Simulation summary

At the DFT (PBEsol) level, Se_In (q = 0) in chalcopyrite copper indium selenide (I-42d, tetragonal) (32-atom cell) (remark: doubtful: the moment doesn't fit the electron count, so bands are partly filled on this k-mesh) shows a total magnetization of the cell of 0.532 μ_B and a maximum local spin moment of 0.091 μ_B.

At the DFT-LDA level, In_Si in hexagonal ordered Ge0.75Si0.25 (P-6m2, hexagonal) (1 in 8) shows a theoretical HOMO-LUMO gap of 0.000 eV.

According to DFT (PBEsol), the (11-20) rhombohedral SnPbSeTe surface (R3m, rhombohedral) (6.6 Å film) has an average nearest-neighbor distance of 2.797 Å, a slab thickness d between the centres of the outermost atoms of 4.485 Å and a shortest interatomic distance of 2.557 Å.

At the DFT (PBE) level, Sn_In in monoclinic ordered In0.25Ga0.5Al0.25Sb (Pm, monoclinic) (1 in 4) shows a unit-cell edge length a of 7.325 Å, a cell length b of 4.481 Å, a c of 7.765 Å, a mean distance between the dopant and its 4 nearest neighbours of 2.873 Å and a change in cell volume per atom of 0.613 %.

According to DFT (r2SCAN), the (1 1 0) tetragonal Ta5As4 surface (I4/m, tetragonal) (13.8 Å film) has a density of electronic states g(E) within roughly 0.2 eV on either side of the Fermi level of 0.398 states/eV per atom.

According to DFT-LDA, the (0001) alpha-rhodium sesquioxide surface (4.6 Å film) (remark: doubtful: it includes the strain energy of another functional's geometry) has a surface energy per unit area of 1.68 J m⁻².

At the DFT-LDA level, an isolated sheet of rhombohedral MoSTe (R3m, rhombohedral) (4 layers) shows a cleavage energy of 0.45 J m⁻².

At the DFT-LDA level, O_N (next to 3 Al and 3 Y) in rhombohedral ordered YSc0.5Al0.5N2 (R-3m, rhombohedral) (1 in 16) shows a substitution energy of -3.29 eV.

At the PBE+D3(BJ) level, a sheet of rhombohedral ZnIn2S4 (R3m) (1 layer) shows an E_f of -0.59 eV per atom.

At the PET-MAD-S 1.6+D3(BJ) (machine-learned potential) level, monoclinic ordered Sc0.25In0.25Al0.25Ga0.25N (Pm, monoclinic) shows a V/N of 12.6 Å^3/atom.

At the PBEsol+D3 level, the (11-20) surface of rhombohedral LaGaO3 (R-3c) (8.3 Å film) (remark: doubtful: it includes the strain energy of another functional's geometry) shows a surface energy per unit area of 1.52 J m⁻².

At the DFT (PBE) level, O_Cl (site 1 of 3) in monoclinic Ag2Na3Cl5 (C2/m, monoclinic) (1 in 15) shows a substitution energy of 2.68 eV.